DFT results

r²SCAN predicts that a neutral niobium-on-scandium antisite in ScNb2Rh9 (space group No. 123) (simulation box of 48 atoms) has a density of states within about 0.4 eV of the Fermi energy of 0.687 states/eV per atom. HSE gives substitutional gallium on the zinc site (6-fold site) in CaZn2 (space group No. 194) (1/24 substitution) a density of states within about 0.4 eV of the Fermi energy of 0.368 states/eV per atom. vdW-DF-C09 gives SrInB2O6 (space group No. 148) a density of states within about 0.4 eV of the Fermi energy of 0.469 states/eV per atom. GGA-PBEsol predicts that IrIn2O6 (space group No. 58) has a density of states within about 0.4 eV of the Fermi energy of 0.558 states/eV per atom. OFR2 gives Mo substituting for V (next to 6 N) in Zr4V2C3N3 (space group P3m1) (1 in 6) a density of states within about 0.4 eV of the Fermi energy of 0.367 states/eV per atom, a spin polarisation near the Fermi level of 26.17 %, a M_tot per cell of 2.802 μ_B and a maximum atom-resolved spin moment of 1.653 μ_B. mBEEF gives HfW2Sn (space group No. 11) a density of states within about 0.4 eV of the Fermi energy of 0.524 states/eV per atom. optB88-vdW predicts that delta-Pd2Al3 (space group No. 164) has a density of states within about 0.4 eV of the Fermi energy of 0.245 states/eV per atom. r²SCAN gives substitutional strontium on the lanthanum site (3-fold site) in La5Pt2Sn (space group No. 69) (1/20 substitution) a density of states within about 0.4 eV of the Fermi energy of 0.926 states/eV per atom. r²SCAN gives CaPt6B2 (space group No. 162) a density of states within about 0.4 eV of the Fermi energy of 0.277 states/eV per atom. HSE gives a neutral iridium-on-cobalt antisite in W2IrCo (space group No. 123) (simulation box of 32 atoms) a density of states within about 0.4 eV of the Fermi energy of 0.367 states/eV per atom. HSE06+D3(BJ) gives a neutral tantalum-on-tin antisite (site 2 of 2) in Ta2Sn3Se10 (space group No. 164) (simulation box of 45 atoms) a density of states within about 0.4 eV of the Fermi energy of 0.262 states/eV per atom. v2-sregTM predicts that Zn substituting for Al in WFe4Al (space group F-43m) (1 in 4) has a density of states within about 0.4 eV of the Fermi energy of 0.774 states/eV per atom, a spin polarisation near the Fermi level of -3.68 %, a M_tot per cell of 26.55 μ_B and a maximum atom-resolved spin moment of 1.853 μ_B. SG4 gives CaPd2GeSi (space group No. 129) a density of states within about 0.4 eV of the Fermi energy of 0.510 states/eV per atom. r2SCAN-L gives WMo3Ge5Si3 (space group No. 99) a density of states within about 0.4 eV of the Fermi energy of 0.191 states/eV per atom. HSE predicts that substitutional tungsten on the palladium site in cubic palladium diselenide (1/8 substitution) has a density of states within about 0.4 eV of the Fermi energy of 0.438 states/eV per atom. r²SCAN gives a neutral Fe-on-Sn antisite in Hf2Fe3Sn (space group P63/mmc) (36-atom cell) a density of states within about 0.4 eV of the Fermi energy of 0.564 states/eV per atom, a spin polarisation near the Fermi level of -10.99 %, a M_tot per cell of 32.6 μ_B and a maximum atom-resolved spin moment of 2.722 μ_B. HSE gives Ti3VAl2C2 (space group No. 164) a density of states within about 0.4 eV of the Fermi energy of 0.290 states/eV per atom. GGA-PBEsol predicts that Re substituting for Mo in TiMo2AlC2 (space group P63/mmc) (1 in 16) has a density of states within about 0.4 eV of the Fermi energy of 0.441 states/eV per atom. r2SCAN+rVV10 predicts that Nb3Mn8Ir (space group No. 156) has a density of states within about 0.4 eV of the Fermi energy of 1.155 states/eV per atom. r²SCAN predicts that a neutral platinum-on-vanadium antisite in V2FePt6 (space group No. 189) (simulation box of 27 atoms) (remark: not the ground state; doubtful) has a density of states within about 0.4 eV of the Fermi energy of 0.744 states/eV per atom, a spin polarisation near the Fermi level of -12.90 %, a M_tot per cell of 9.125 μ_B and a maximum atom-resolved spin moment of 3.245 μ_B. HSEsol predicts that substitutional bismuth on the copper site in rhombohedral perovskite LaCuO3 (1/8 substitution) (remark: doubtful: the cells may differ in a second way, such as a distortion that only some of them made, so their differences needn't come from the stated change) has a density of states within about 0.4 eV of the Fermi energy of 0.068 states/eV per atom. DFT-LDA predicts that a neutral indium-on-niobium antisite in NbFe2In (space group No. 225) (simulation box of 32 atoms) has a density of states within about 0.4 eV of the Fermi energy of 0.907 states/eV per atom. vdW-DF2 gives ScNbRuRh (space group No. 216) a density of states within about 0.4 eV of the Fermi energy of 0.826 states/eV per atom. HSE predicts that Cu2HgGeS2Te2 (space group No. 42) (remark: doubtful: the average over energy may be far from the value at the Fermi level itself, and can even change the other way) has a density of states within about 0.4 eV of the Fermi energy of 0.026 states/eV per atom.